We ran GGA-PBEsol on LaY (P-6m2) and found that its incompressibility is 34 GPa.